Calculated properties

At the DFT (LDA) level, rhombohedral NaICl2 in R-3m shows an average high-frequency dielectric constant of 4.092, a n_∞ (orientational average) of 2.023 and a birefringence Δn (n_e − n_o) of 0.662.

At the MACE-MPA-0 (machine-learned potential) level, hexagonal Zr6AlSiC4 in P-6m2 shows a volume per atom of 15.6 Å³/atom.

At the PET-OMat-S (machine-learned potential) level, trigonal Cs2MnCoI6 (cesium manganese cobalt iodide) in P-3m1 shows a B_0 of 9 GPa.

According to DFT (r2SCAN), cubic Ti4C3N in Pm-3m has a density of states within about 0.2 eV of the Fermi energy of 0.207 states/eV per atom.

According to optB88-vdW, trigonal Ti4SSeTe6 in P3m1 (remark: doubtful) has a density of states within about 0.4 eV of the Fermi energy of 0.560 states/eV per atom.

According to optB88-vdW, HfGeSi in Fdd2 has a formation energy of -0.35 eV per atom.

According to DFT (r2SCAN), KIn2CSb in P4mm (+3% biaxial strain in the (001) plane) has an out-of-plane strain ε_⊥ for the (001) orientation of -3.454 %.

According to DFT (PBEsol), hexagonal Co2Pt2TiGe (cobalt platinum titanium germanide) in P-6m2 has a density of states within about 0.2 eV of the Fermi energy of 0.801 states/eV per atom, a spin polarization around the Fermi energy of -15.58 % and a maximum local spin moment of 1.112 μB.

According to EAM (force field), TiMo in Cmmm (-0.8% uniaxial strain along [010]) (remark: doubtful: it relaxed to a cell whose proportions differ from the given one's by over 8%) has a volume per atom of 16.5 Å³/atom.

According to DFT (PBE), trigonal In2PSb in P3m1 has a ρ of 5.077 g/cm³, a mean nearest-neighbor separation of 2.661 Å, a lattice parameter along the a axis of 4.438 Å, a lattice constant c of 7.331 Å and a ⟨d⟩ from the In site to its 4 NNs of 2.732 Å.

According to rigid-ion Morse (force field), orthorhombic MgZnO2 (magnesium zinc oxide) in Pmn2_1 ((001) in-plane biaxial strain of +0.8%) has a volume per atom of 11.9 Å³/atom.

At the MACE-MPA-0+D3(BJ) (machine-learned potential) level, monoclinic GeHf2O6 in C2 shows a formation energy of -2.88 eV per atom.

According to AM05, rhombohedral MgGeN2 (magnesium germanium nitride) in R3m has a formation energy of -0.46 eV per atom.

At the DFT (PBEsol) level, monoclinic intermetallic TaNbAl6 in C2/m shows a formation energy of -0.38 eV per atom.

According to DFT (PBE), rhombohedral PbSnPBi in R3m has a volume per atom of 34.7 Å³/atom.

According to DFT (LDA), monoclinic TiRu3O8 (titanium ruthenium oxide) in C2/m (-1% strain applied along the [001] axis) has a volume per atom of 10.1 Å³/atom.